First-principles data

## InAl4GaN6 (space group Cm)
r2SCAN results
mh* (harmonic average over directions): 0.686 m_e
highest phonon frequency at q = 0 for the cell used in the calculation: 767.1 cm-1
enthalpy of mixing ΔH_mix from the P31m end members InGa5N6 and InAl5N6: -4.711 meV/atom